DFT results

Crystal  Functional  Remark  Forward barrier E$_{a}$,fwd, referenced to the adsorbed reactant [eV]
the reaction Rh(C2H4)2(Cp)* → Rh(cyclo[CCHCHCHCH])(C2H4)2* + H* on Rh(211)  RPBE//rev-vdW-DF2  an adsorbate's ring lies on the surface, and has nearly left its metal; the barrier may be far too high, as the path may not begin at the reactant's lowest pose; only an estimate, as no saddle converged  0.66